scalar-relativistic LDA run on two-atom system of uncharged Ag and W in free space, lowest electronic state found, unrestricted calculation (remark: unlike r2SCAN's) finished: number of excess majority-spin electrons at a distance of 0.4 Å = 3, number of excess majority-spin electrons at a distance of 1.4 Å = 3
scalar-relativistic ωB97M-V run on two-atom system of uncharged He and Mo in free space, lowest electronic state found, unrestricted calculation (remark: unlike r2SCAN's) finished: number of excess majority-spin electrons at a distance of 1.5 Å = 4
scalar-relativistic PBE0 run on two-atom system of uncharged As and La in free space, lowest electronic state found, unrestricted calculation (remark: unlike r2SCAN's) finished: number of excess majority-spin electrons at a distance of 1.5 Å = 0.00
scalar-relativistic r²SCAN run on two-atom system of uncharged He and Se in free space, lowest electronic state found, unrestricted calculation finished: number of excess majority-spin electrons at a distance of 0.3 Å = 0.00, number of excess majority-spin electrons at a distance of 0.35 Å = 0.00, number of excess majority-spin electrons at a distance of 0.4 Å = 0.00, number of excess majority-spin electrons at a distance of 0.45 Å = 0.00, number of excess majority-spin electrons at a distance of 0.5 Å = 0.00, number of excess majority-spin electrons at a distance of 0.6 Å = 0.00
scalar-relativistic r²SCAN run on two-atom system of uncharged Sc and Cr in free space, lowest electronic state found, unrestricted calculation finished: number of excess majority-spin electrons at a distance of 1.1 Å = 1, number of excess majority-spin electrons at a distance of 1.2 Å = 1, number of excess majority-spin electrons at a distance of 1.3 Å = 1, number of excess majority-spin electrons at a distance of 1.4 Å = 3, number of excess majority-spin electrons at a distance of 1.5 Å = 3, number of excess majority-spin electrons at a distance of 1.6 Å = 3
scalar-relativistic ωB97M-V run on two-atom system of uncharged Na and K in free space, lowest electronic state found, unrestricted calculation (remark: unlike r2SCAN's) finished: number of excess majority-spin electrons at a distance of 0.7 Å = 0.00
scalar-relativistic Hartree-Fock run on two-atom system of uncharged Ni and Tc in free space, lowest electronic state found, unrestricted calculation (remark: unlike r2SCAN's) finished: number of excess majority-spin electrons at a distance of 1.1 Å = 3, number of excess majority-spin electrons at a distance of 1.5 Å = 5, number of excess majority-spin electrons at a distance of 1.8 Å = 7, number of excess majority-spin electrons at a distance of 2 Å = 7
scalar-relativistic PBE0 run on two-atom system of uncharged Se and Y in free space, lowest electronic state found, unrestricted calculation (remark: unlike r2SCAN's) finished: number of excess majority-spin electrons at a distance of 1.5 Å = 1
scalar-relativistic r²SCAN run on two-atom system of uncharged H and Te in free space, lowest electronic state found, unrestricted calculation finished: number of excess majority-spin electrons at a distance of 0.25 Å = 1, number of excess majority-spin electrons at a distance of 0.3 Å = 1, number of excess majority-spin electrons at a distance of 0.35 Å = 1, number of excess majority-spin electrons at a distance of 0.4 Å = 1, number of excess majority-spin electrons at a distance of 0.45 Å = 1, number of excess majority-spin electrons at a distance of 0.5 Å = 1
scalar-relativistic r²SCAN run on an isolated pair of neutral P and Cs atoms, lowest electronic state found, spin-unrestricted finished: number of excess majority-spin electrons at a distance of 0.6 Å = 2, number of excess majority-spin electrons at a distance of 0.7 Å = 4, number of excess majority-spin electrons at a distance of 0.8 Å = 4, number of excess majority-spin electrons at a distance of 0.9 Å = 4, number of excess majority-spin electrons at a distance of 1 Å = 4, number of excess majority-spin electrons at a distance of 1.1 Å = 0.00
scalar-relativistic r²SCAN run on two-atom system of uncharged Y and Au in free space, lowest electronic state found, unrestricted calculation finished: number of excess majority-spin electrons at a distance of 0.8 Å = 2, number of excess majority-spin electrons at a distance of 0.9 Å = 2, number of excess majority-spin electrons at a distance of 1 Å = 2, number of excess majority-spin electrons at a distance of 1.1 Å = 2, number of excess majority-spin electrons at a distance of 1.2 Å = 2, number of excess majority-spin electrons at a distance of 1.3 Å = 2
scalar-relativistic Hartree-Fock run on two-atom system of uncharged Br and Os in free space, lowest electronic state found, unrestricted calculation (remark: unlike r2SCAN's) finished: number of excess majority-spin electrons at a distance of 1.1 Å = 3, number of excess majority-spin electrons at a distance of 1.4 Å = 3, number of excess majority-spin electrons at a distance of 2 Å = 5, number of excess majority-spin electrons at a distance of 2.2 Å = 5
scalar-relativistic r²SCAN run on two-atom system of uncharged Li and Cd in free space, lowest electronic state found, unrestricted calculation finished: number of excess majority-spin electrons at a distance of 1.4 Å = 1, number of excess majority-spin electrons at a distance of 1.5 Å = 1, number of excess majority-spin electrons at a distance of 1.6 Å = 1, number of excess majority-spin electrons at a distance of 1.8 Å = 1, number of excess majority-spin electrons at a distance of 2 Å = 1, number of excess majority-spin electrons at a distance of 2.2 Å = 1
scalar-relativistic LDA run on an isolated pair of neutral P and Hf atoms, lowest electronic state found, spin-unrestricted (remark: unlike r2SCAN's) finished: number of excess majority-spin electrons at a distance of 1.2 Å = 1
scalar-relativistic Hartree-Fock run on an isolated pair of neutral Na and S atoms, lowest electronic state found, spin-unrestricted (remark: unlike r2SCAN's) finished: number of excess majority-spin electrons at a distance of 0.125 Å = 1, number of excess majority-spin electrons at a distance of 0.15 Å = 1, number of excess majority-spin electrons at a distance of 0.25 Å = 1, number of excess majority-spin electrons at a distance of 0.45 Å = 3
scalar-relativistic r²SCAN run on two-atom system of uncharged O and Tl in free space, lowest electronic state found, unrestricted calculation finished: number of excess majority-spin electrons at a distance of 0.5 Å = 1, number of excess majority-spin electrons at a distance of 0.6 Å = 1, number of excess majority-spin electrons at a distance of 0.7 Å = 1, number of excess majority-spin electrons at a distance of 0.8 Å = 1, number of excess majority-spin electrons at a distance of 0.9 Å = 1, number of excess majority-spin electrons at a distance of 1 Å = 1
scalar-relativistic MP2 run on two-atom system of uncharged Rb and Au in free space, lowest electronic state found, unrestricted calculation (remark: unlike r2SCAN's) finished: number of excess majority-spin electrons at a distance of 0.6 Å = 0.00, number of excess majority-spin electrons at a distance of 0.7 Å = 0.00
scalar-relativistic r²SCAN run on two-atom system of uncharged Cl and La in free space, lowest electronic state found, unrestricted calculation (remark: spin-contaminated, so the true ground state's may differ) finished: number of excess majority-spin electrons at a distance of 0.3 Å = 0.00, number of excess majority-spin electrons at a distance of 0.8 Å = 0.00, number of excess majority-spin electrons at a distance of 1.3 Å = 0.00
scalar-relativistic r²SCAN run on two-atom system of uncharged F and Ru in free space, lowest electronic state found, unrestricted calculation finished: number of excess majority-spin electrons at a distance of 1.1 Å = 1, number of excess majority-spin electrons at a distance of 1.2 Å = 3, number of excess majority-spin electrons at a distance of 1.3 Å = 3, number of excess majority-spin electrons at a distance of 1.4 Å = 3, number of excess majority-spin electrons at a distance of 1.5 Å = 3, number of excess majority-spin electrons at a distance of 1.6 Å = 3
scalar-relativistic r²SCAN run on two-atom system of uncharged Na and Se in free space, lowest electronic state found, unrestricted calculation finished: number of excess majority-spin electrons at a distance of 0.5 Å = 1, number of excess majority-spin electrons at a distance of 0.6 Å = 1, number of excess majority-spin electrons at a distance of 0.7 Å = 1, number of excess majority-spin electrons at a distance of 0.8 Å = 1, number of excess majority-spin electrons at a distance of 0.9 Å = 1, number of excess majority-spin electrons at a distance of 1 Å = 1
scalar-relativistic LDA run on an isolated pair of neutral Ni and Kr atoms, lowest electronic state found, spin-unrestricted (remark: unlike r2SCAN's) finished: number of excess majority-spin electrons at a distance of 2.2 Å = 0.00
scalar-relativistic PBE0 run on an isolated pair of neutral Ti atoms, lowest electronic state found, spin-unrestricted (remark: unlike r2SCAN's) finished: number of excess majority-spin electrons at a distance of 1 Å = 2, number of excess majority-spin electrons at a distance of 1.1 Å = 2, number of excess majority-spin electrons at a distance of 1.2 Å = 2, number of excess majority-spin electrons at a distance of 1.3 Å = 2, number of excess majority-spin electrons at a distance of 1.4 Å = 2, number of excess majority-spin electrons at a distance of 1.5 Å = 2
scalar-relativistic r²SCAN run on homonuclear pair of neutral rubidium atoms in isolation, lowest electronic state found, unrestricted calculation finished: number of excess majority-spin electrons at a distance of 2.2 Å = 0.00, number of excess majority-spin electrons at a distance of 2.4 Å = 0.00, number of excess majority-spin electrons at a distance of 2.6 Å = 0.00, number of excess majority-spin electrons at a distance of 2.8 Å = 0.00, number of excess majority-spin electrons at a distance of 3 Å = 0.00, number of excess majority-spin electrons at a distance of 3.25 Å = 0.00
scalar-relativistic CCSD(T) run on two-atom system of uncharged Ca and Nb in free space, lowest electronic state found, unrestricted calculation (remark: unlike r2SCAN's) finished: number of excess majority-spin electrons at a distance of 1.8 Å = 1
scalar-relativistic CCSD(T) run on an isolated pair of neutral K and Nb atoms, lowest electronic state found, spin-unrestricted (remark: less sure, as one determinant describes the pair poorly; unlike r2SCAN's) finished: number of excess majority-spin electrons at a distance of 2 Å = 4, number of excess majority-spin electrons at a distance of 2.2 Å = 4, number of excess majority-spin electrons at a distance of 2.4 Å = 4, number of excess majority-spin electrons at a distance of 2.6 Å = 4
scalar-relativistic Hartree-Fock run on an isolated pair of neutral Ne and Cr atoms, lowest electronic state found, spin-unrestricted (remark: unlike r2SCAN's) finished: number of excess majority-spin electrons at a distance of 0.5 Å = 2, number of excess majority-spin electrons at a distance of 0.6 Å = 2, number of excess majority-spin electrons at a distance of 0.7 Å = 2, number of excess majority-spin electrons at a distance of 1.6 Å = 4
scalar-relativistic r²SCAN run on two-atom system of uncharged Cr and Ir in free space, lowest electronic state found, unrestricted calculation finished: number of excess majority-spin electrons at a distance of 0.3 Å = 3, number of excess majority-spin electrons at a distance of 0.35 Å = 3, number of excess majority-spin electrons at a distance of 0.4 Å = 1, number of excess majority-spin electrons at a distance of 0.45 Å = 1, number of excess majority-spin electrons at a distance of 0.5 Å = 3, number of excess majority-spin electrons at a distance of 0.6 Å = 5
scalar-relativistic Hartree-Fock run on two-atom system of uncharged Si and Sr in free space, lowest electronic state found, unrestricted calculation (remark: unlike r2SCAN's) finished: number of excess majority-spin electrons at a distance of 0.7 Å = 4, number of excess majority-spin electrons at a distance of 1 Å = 4, number of excess majority-spin electrons at a distance of 2 Å = 2
scalar-relativistic PBE0 run on two-atom system of uncharged Na and Ba in free space, lowest electronic state found, unrestricted calculation (remark: unlike r2SCAN's) finished: number of excess majority-spin electrons at a distance of 0.5 Å = 3, number of excess majority-spin electrons at a distance of 0.9 Å = 1
scalar-relativistic ωB97M-V run on two-atom system of uncharged Cl and Cr in free space, lowest electronic state found, unrestricted calculation (remark: unlike r2SCAN's) finished: number of excess majority-spin electrons at a distance of 1.2 Å = 3, number of excess majority-spin electrons at a distance of 1.3 Å = 3, number of excess majority-spin electrons at a distance of 1.4 Å = 3
scalar-relativistic LDA run on two-atom system of uncharged Cr and Cu in free space, lowest electronic state found, unrestricted calculation (remark: unlike r2SCAN's) finished: number of excess majority-spin electrons at a distance of 0.9 Å = 1
scalar-relativistic r²SCAN run on two-atom system of uncharged Ne and Zr in free space, lowest electronic state found, unrestricted calculation finished: number of excess majority-spin electrons at a distance of 0.5 Å = 0.00, number of excess majority-spin electrons at a distance of 0.6 Å = 0.00, number of excess majority-spin electrons at a distance of 0.7 Å = 2, number of excess majority-spin electrons at a distance of 0.8 Å = 2, number of excess majority-spin electrons at a distance of 0.9 Å = 2, number of excess majority-spin electrons at a distance of 1 Å = 2